We ran r²SCAN on the (151) surface of Y5Ge6 (space group Cmmm) and found that its work function Φ is 3.68 eV. When a (01-12)-oriented MoBe3 surface (space group R-3m, rhombohedral) is calculated with r²SCAN, the work function Φ is 4.68 eV. We ran r²SCAN on a (110)-oriented Pd3Al2 surface (space group I4/mmm, tetragonal) and found that its work function Φ is 4.83 eV. When a (10-12)-oriented NdAl2Ge2 surface (space group P-3m1, trigonal) is calculated with r2SCAN+rVV10, the work function Φ is 4.18 eV. We ran r²SCAN on a (001)-oriented Y5Au2Si2 surface (space group Cmce, orthorhombic) and found that its work function Φ is 2.98 eV. We ran r²SCAN on a (010)-oriented La3Ir surface (space group Pnma, orthorhombic) and found that its work function Φ is 2.57 eV. We ran GGA-PBEsol on a (10-1)-oriented Sc3AsTe2 surface (space group C2/m, monoclinic) and found that its work function Φ is 3.56 eV. We ran r2SCAN+rVV10 on the (0001) surface of Li2BaMg2Ge2 (space group R-3m) and found that its work function Φ is 1.65 eV.